DFT results

Compound	Case	Functional	Remark	Result
wet-etch step in which aqueous NH2O⁻ breaks the Si-Ge bond of the SiGe cluster model SiH(GeH3)2-GeH3	3 extra explicit H2O, [etchant] = 1 M, associative pathway	LC-ωPBE-D3(BJ)/SMD//B3LYP-D4	this method missed its lab check	relative Gibbs energy of the pre-reactive complex (25 °C, separated reactants as zero) 27.2 kJ mol⁻¹; ΔG(INT1, adduct) at 25 °C relative to separated reactants 16.5 kJ mol⁻¹; ΔG of the second intermediate vs. separated reactants (bond broken, new group bound to the center, 25 °C) 39.8 kJ mol⁻¹; TS3 free energy referenced to the free reactants (H transfer, 25 °C) 77.9 kJ mol⁻¹; relative free energy of the product complex (PC) at 25 °C, with the sum of the isolated reactants set to zero -24.5 kJ mol⁻¹
Si-O hydrolysis in Si(OH)3-OSi(NH2)3 (SiON cluster model, aqueous, H3PO4-assisted)	3 extra explicit H2O, [etchant] = 1 M, associative pathway	r2SCAN-D4/SMD//B3LYP-D4	this method missed its lab check	relative Gibbs energy of the pre-reactive complex (25 °C, separated reactants as zero) -28.6 kJ mol⁻¹; relative Gibbs free energy of TS1 (Si-O bond forming and 2 H transfers, 25 °C, separated reactants set to zero) 27.6 kJ mol⁻¹; ΔG(INT1, adduct) at 25 °C relative to separated reactants 24.7 kJ mol⁻¹; Gibbs free energy of the second intermediate (adduct) relative to the separated reactants at 25 °C 57.0 kJ mol⁻¹; relative free energy of the product complex (PC) at 25 °C, with the sum of the isolated reactants set to zero -18.8 kJ mol⁻¹
cleavage of the scandium-nitrogen (Sc-N) bond of the ScN model cluster ScF2(H2O)-NHSc(OH)2(H2O) by H2O2 in water, the O-O bond of H2O2 remaining whole	3 additional explicit waters, etchant concentration 1 mol/L, via initial coordination of the entering group to the metal	r2SCAN-D4/SMD//B3LYP-D4	this method missed its lab check; includes the metal's uptake of water; the metal may hold too few waters; forms with a further bridge, which can be much lower, were left out	relative Gibbs energy of the pre-reactive complex (25 °C, separated reactants as zero) -80.5 kJ mol⁻¹; free energy of TS1 (Sc–O formation with H transfer) relative to the isolated reactants at 25 °C -56.9 kJ mol⁻¹; ΔG(separated reactants → intermediate) at 25 °C, with the bond still intact and a new ligand other than water on the metal -99.4 kJ mol⁻¹; Gibbs free energy of TS2 (Sc–N bond cleavage with H transfer) relative to the separated reactants at 25 °C -65.7 kJ mol⁻¹; relative free energy of the product complex (PC) at 25 °C, with the sum of the isolated reactants set to zero -168.2 kJ mol⁻¹
wet-etch step in which aqueous HF2⁻ breaks the Mo-O bond of the MoO3 cluster model MoO2(OH)-OMoO2OH	2 additional explicit waters, etchant concentration 1 mol/L, via initial coordination of the entering group to the metal	LC-ωPBE-D3(BJ)/SMD//B3LYP-D4	this method missed its lab check; includes the metal's uptake of water; the metal may hold too few waters; forms with a further bridge, which can be much lower, were left out	relative Gibbs energy of the pre-reactive complex (25 °C, separated reactants as zero) -13.6 kJ mol⁻¹; Gibbs energy of activation Δ‡G for TS1 measured from the isolated reactants (formation of the Mo-F bond, 25 °C) -5.2 kJ mol⁻¹; Gibbs free energy at 25 °C of intermediate Int1 (after the metal binds a new ligand other than water, before bond cleavage) referenced to the infinitely separated reactants -32.3 kJ mol⁻¹; relative Gibbs energy of TS2 (Mo-F formation and H transfer, 25 °C, separated reactants = 0) -17.0 kJ mol⁻¹; ΔG of the second intermediate vs. separated reactants (bond intact, new ligand other than H2O on the metal, 25 °C) -32.2 kJ mol⁻¹; TS3 free energy referenced to the free reactants (H transfer, 25 °C) -23.4 kJ mol⁻¹
aqueous oxidation of the Si-As bond of SiH2(OH)-AsH2 (a cluster model of arsenic-doped silicon) by H2SO5	3 more explicit waters, c(etchant) = 1 mol/L, etchant preassembled, oxidation in multiple steps	PBE0-D3(BJ)/SMD//B3LYP-D4	this method missed its lab check	relative Gibbs energy of the pre-reactive complex (25 °C, separated reactants as zero) 9.8 kJ mol⁻¹; free energy of TS1 with respect to the isolated reactants, As-O bond formation plus O-O rupture, 25 °C 63.3 kJ mol⁻¹; Gibbs energy of the intermediate relative to the separated reactants (with the bond whole after the oxidant has split, 25 °C) -272.6 kJ/mol; Gibbs energy of the second transition state relative to the separated reactants, Si–O forms and Si–As breaks, 25 °C -257.1 kJ mol⁻¹; relative free energy of the product complex (PC) at 25 °C, with the sum of the isolated reactants set to zero -369.2 kJ mol⁻¹
SiO2 etching by aqueous OH⁻ plus N(CH3)4⁺ (cluster Si(OSiH3)(OH)F-OSiH3, Si-O bond broken)	reactants plus 3 explicit H2O, preformed etchant complex conc. 1 M, associative mechanism	ωB97M-V/SMD//B3LYP-D4	this method missed its lab check	relative Gibbs energy of the pre-reactive complex (25 °C, separated reactants as zero) -36.4 kJ mol⁻¹; relative Gibbs free energy of TS1 (Si-O bond forming and 2 H transfers, 25 °C, separated reactants set to zero) 22.5 kJ mol⁻¹; ΔGIM relative to the sum of the isolated reactants (adduct intermediate, T = 25 °C) -32.1 kJ mol⁻¹; ΔG‡(TS2) with respect to the separated reactants for Si–O bond scission at 25 °C 0.8 kJ mol⁻¹; relative free energy of the product complex (PC) at 25 °C, with the sum of the isolated reactants set to zero -31.7 kJ mol⁻¹
aqueous-phase hydrolysis of the Si-Ge linkage by H3O⁺ in the SiH(OH)2-GeH3 cluster representing SiGe	adduct-free direct pathway, 1 M etchant, 3 added explicit waters	r2SCAN-D4/SMD//B3LYP-D4	this method missed its lab check; probably too high, as the hydronium must stay beside the bond	relative Gibbs energy of the pre-reactive complex (25 °C, separated reactants as zero) 25.9 kJ mol⁻¹; G(TS1) − G(separated reactants) at 25 °C (forming Si–O and breaking Si–Ge with H transfer) 114.6 kJ mol⁻¹; Gibbs free energy of the intermediate (bond cleaved, new group on the central atom) relative to the separated reactants at 25 °C 86.4 kJ mol⁻¹; free energy of the second transition state (2 hydrogen transfers) with respect to the isolated reactants at 25 °C 78.6 kJ mol⁻¹; relative free energy of the product complex (PC) at 25 °C, with the sum of the isolated reactants set to zero -55.2 kJ mol⁻¹
wet-etch step in which aqueous HF2⁻ breaks the Si-O bond of the SiO2 cluster model Si(OH)2F-OSi(OH)3	4 extra explicit H2O, [etchant] = 1 M, associative pathway	r2SCAN-D4/SMD//B3LYP-D4	this method missed its lab check	relative Gibbs energy of the pre-reactive complex (25 °C, separated reactants as zero) -22.3 kJ mol⁻¹; free energy of TS1 (Si–F formation with H transfer) relative to the isolated reactants at 25 °C 6.7 kJ mol⁻¹; ΔGIM relative to the sum of the isolated reactants (adduct intermediate, T = 25 °C) -7.7 kJ mol⁻¹; relative free energy of the product complex (PC) at 25 °C, with the sum of the isolated reactants set to zero -22.1 kJ mol⁻¹
the aqueous oxidation of the Si-H bond of Si(GeH3)3-H (a cluster model of SiGe) by peracetic acid with HF	3 further explicit waters, etchant at 1 mol/L, its parts already together, one-step oxidation	ωB97M-V/SMD//B3LYP-D4	this method missed its lab check	relative Gibbs energy of the pre-reactive complex (25 °C, separated reactants as zero) 17.2 kJ mol⁻¹; Gibbs energy of activation Δ‡G from separate reactants (T = 25 °C, making Si–O and H–O, breaking Si–H and O–O, transferring 4 H) 139.5 kJ mol⁻¹; relative free energy of the product complex (PC) at 25 °C, with the sum of the isolated reactants set to zero -382.7 kJ mol⁻¹
Si-N cleavage reaction in the SiN_x wet etch by aqueous H3PO4 (model cluster SiF3-NHSiH3)	no further explicit waters, etchant at 1 mol/L, associative path	ωB97M-V/SMD//B3LYP-D4	this method missed its lab check	relative Gibbs energy of the pre-reactive complex (25 °C, separated reactants as zero) 22.1 kJ mol⁻¹; ΔG(INT1, adduct) at 25 °C relative to separated reactants 15.7 kJ mol⁻¹; ΔG(separated reactants → TS2) at 25 °C (H transfer) 30.2 kJ mol⁻¹; Gibbs free energy of the second intermediate (adduct) relative to the separated reactants at 25 °C -13.1 kJ mol⁻¹; G(TS3, Si-N breaking + H transfer) − G(separated reactants) at 25 °C 22.8 kJ mol⁻¹; relative free energy of the product complex (PC) at 25 °C, with the sum of the isolated reactants set to zero -22.5 kJ mol⁻¹
breaking by OH⁻, in water, of the Ge-Ge bond of a corner GeH-Ge on a ten-atom germanium cage capped with H (a (111)-face cluster model of germanium)	adduct-free direct pathway, 1 M etchant, 3 added explicit waters	r2SCAN-D4/SMD//B3LYP-D4	this method missed its lab check	relative Gibbs energy of the pre-reactive complex (25 °C, separated reactants as zero) 25.0 kJ mol⁻¹; Gibbs free energy of the intermediate (bond cleaved, new group on the central atom) relative to the separated reactants at 25 °C 84.3 kJ mol⁻¹; ΔG(separated reactants → TS2) at 25 °C (H transfer) 107.5 kJ mol⁻¹; relative free energy of the product complex (PC) at 25 °C, with the sum of the isolated reactants set to zero 48.1 kJ mol⁻¹
Si–N bond cleavage by aqueous OH⁻ in the silicon nitride cluster model SiF3-NHSiH3	2 extra explicit H2O, [etchant] = 1 M, associative pathway	ωB97M-V/SMD//B3LYP-D4	this method missed its lab check	relative Gibbs energy of the pre-reactive complex (25 °C, separated reactants as zero) -3.1 kJ mol⁻¹; free energy of TS1 (Si–O formation with H transfer) relative to the isolated reactants at 25 °C 20.7 kJ mol⁻¹; ΔG(INT1, adduct) at 25 °C relative to separated reactants -86.1 kJ mol⁻¹; ΔG(separated reactants → TS2) at 25 °C (H transfer) -22.3 kJ mol⁻¹; Gibbs free energy of the second intermediate (adduct) relative to the separated reactants at 25 °C -26.4 kJ mol⁻¹; relative free energy of the product complex (PC) at 25 °C, with the sum of the isolated reactants set to zero -107.8 kJ mol⁻¹
oxidation of the Al–P bond in the AlP cluster model Al(OH)2(H2O)-PH2 by Br2 in aqueous solution	3 extra explicit H2O, [etchant] = 1 M, multistep oxidation pathway	ωB97M-V/SMD//B3LYP-D4	this method missed its lab check; includes the metal's uptake of water; the metal may hold too few waters	relative Gibbs energy of the pre-reactive complex (25 °C, separated reactants as zero) 4.3 kJ mol⁻¹; Gibbs energy of the intermediate relative to the separated reactants (with the bond whole and no new group other than water on the metal after the oxidant has split, 25 °C) -198.7 kJ/mol; relative free energy of the product complex (PC) at 25 °C, with the sum of the isolated reactants set to zero -345.5 kJ mol⁻¹
oxidation of the Si–Ge bond in the SiGe cluster model SiH(OH)2-GeH3 by H2SO5 in aqueous solution	3 more explicit waters, c(etchant) = 1 mol/L, etchant preassembled, oxidation in multiple steps	r2SCAN-D4/SMD//B3LYP-D4	this method missed its lab check	relative Gibbs energy of the pre-reactive complex (25 °C, separated reactants as zero) 10.7 kJ mol⁻¹; relative Gibbs free energy of TS1 (Si-O bond forming and 2 H transfers, 25 °C, separated reactants set to zero) 47.8 kJ mol⁻¹; ΔG(INT1, adduct) at 25 °C relative to separated reactants 37.9 kJ mol⁻¹; Gibbs free energy of the second intermediate (adduct) relative to the separated reactants at 25 °C 34.4 kJ mol⁻¹; Gibbs free energy of TS3 relative to separated reactants, Ge-O formation with Si-Ge and O-O cleavage and H transfer, at 25 °C 33.5 kJ mol⁻¹; relative free energy of the product complex (PC) at 25 °C, with the sum of the isolated reactants set to zero -461.9 kJ mol⁻¹
Ge–H cleavage through NH3-assisted water attack on GeH3-H in aqueous solution	adduct-free direct pathway, 1 M etchant, 3 added explicit waters	LC-ωPBE-D3(BJ)/SMD//B3LYP-D4	this method missed its lab check	relative Gibbs energy of the pre-reactive complex (25 °C, separated reactants as zero) 27.1 kJ mol⁻¹; Gibbs free energy of activation for Ge–O bond formation, Ge–H bond cleavage and H transfer at 25 °C relative to the separated reactants 150.5 kJ mol⁻¹; relative free energy of the product complex (PC) at 25 °C, with the sum of the isolated reactants set to zero 25.5 kJ mol⁻¹
Si–Si bond cleavage by water in the Si cluster model SiH2(SiH3)-SiH3 in the aqueous phase	1 extra explicit H2O, pure water with no added etchant, direct, adduct-free	ωB97M-V/C-PCM//B3LYP-D4	this method missed its lab check	relative Gibbs energy of the pre-reactive complex (25 °C, separated reactants as zero) 26.2 kJ mol⁻¹; Gibbs energy of the transition state relative to the separated reactants (Si-O forming, Si-Si breaking and H transfer, 25 °C) 161.5 kJ mol⁻¹; relative free energy of the product complex (PC) at 25 °C, with the sum of the isolated reactants set to zero -45.5 kJ mol⁻¹